Simulation summary

With r2SCAN, we obtain for Hf2V7C6 in P1 (on the lattice of Hf2Nb7C6) an average DOS within approximately ±0.4 eV of the Fermi level of 0.644 states/eV per atom.
With PBEsol, we obtain for VCo₃ in P6₃/mmc (-3% (10-10) biaxial strain) an average DOS within approximately ±0.4 eV of the Fermi level of 0.962 states/eV per atom, an elastic strain energy of 36.41 meV per atom and a mean in-plane stress (negative in compression) of -19.58 GPa.